a-InGaZnO4, Ga atom (bonded to 4 O; 2.84 Å from the defect) at interstitial H (charge -1; as H on metal; nearest metals Zn at 1.7 Å, Zn at 1.7 Å, Ga at 2.8 Å, Zn at 3.4 Å and Ga at 3.5 Å)
functional: HSE06 on r2SCAN geometries
remark: such values missed their lab check; a learned potential made the glass; usually not the lowest form at this charge; includes a lasting rearrangement of the glass
quadrupole interaction constant C_Q of the ⁷¹Ga nucleus: 24.7 MHz